We ran r2SCAN+rVV10 on a C atom (bonded to 2 H, C and Si) of intact adsorbed Si(nPr)(OMe)3 on dried a-SiO2 with strained, exposed Si atoms and 1.4 free OH groups per nm² (at a coverage of 0.69/nm²) (remark: one small patch, and a learned potential made the glass; the surface is metastable, as it has a lower form) and found that its bond distance R(C–H) is 1.10 Å, its r(C-C) is 1.53 Å, its bond distance R(C–Si) is 1.85 Å and its perpendicular height above the outermost heavy atom of the adsorbate-free substrate is 2.2 Å.